ordered NiGe0.5Si0.5 (space group Pmn21) was studied in PET-MAD-S 1.6 (machine-learned potential), where its mean atomic volume equals 12.6 Å³/atom.